When TaHfV2N4 [Pmm2] is calculated with DFT-PBEsol, the K_0 is 317 GPa.
We ran PET-MAD-S 1.6 (machine-learned potential) on Cu2B2SSe3 [C2] and found that its K_0 is 95 GPa.
When Mg4IrPtSi2 [#187] is calculated with PET-OMat-S (machine-learned potential), the K_0 is 100 GPa.
When Cd4ZnS3Te2 [#160] is calculated with Stillinger-Weber (force field), the K_0 is 61 GPa.
We ran MACE-MPA-0 (machine-learned potential) on CaLaZn3In [#156] and found that its K_0 is 43 GPa.
We ran PET-OMat-S (machine-learned potential) on Rb2SrIn [#123] and found that its K_0 is 7 GPa.
When TiMoVCrC2 [#99] is calculated with HSEsol, the K_0 is 290 GPa.
We ran PET-OMAD-S (machine-learned potential) on CdBiP [#24] and found that its K_0 is 37 GPa.
We ran MACE-MPA-0 (machine-learned potential) on KNaHOCl [Pm] and found that its K_0 is 20 GPa.
When HfZr2Ti6CN2 [#8] is calculated with DFT-PBEsol, the K_0 is 146 GPa.
When Ca2Zn3O5 [R-3m] is calculated with PET-MAD-S 1.6 (machine-learned potential), the K_0 is 143 GPa.
When NaTlCdSe2 [#12] is calculated with DFT-PBEsol, the K_0 is 27 GPa.
We ran DFT-r2SCAN on Mg2Ni4AsP3 [#38] and found that its K_0 is 133 GPa.
When NiZrO3 [#148] is calculated with DFT-PBEsol, the K_0 is 175 GPa.
We ran DFT-PBEsol on Al3Ga5P3As4Sb [#6] and found that its K_0 is 72 GPa.
When AgHg2AlSe4 [#121] is calculated with SevenNet-l3i5 (machine-learned potential), the K_0 is 45 GPa.